DFT results

Formula, Symmetry, System, Method, Wire-grid polarizer extinction ratio at 280 nm [dB], Wire-grid polarizer transmittance at 280 nm [%]
Ti3SnC2 MAX phase, P63/mmc, "gap: HSE06, wavelength: 280, period: 113, width: 34, height: 169", "Meep, on r2SCAN", 35.1, 46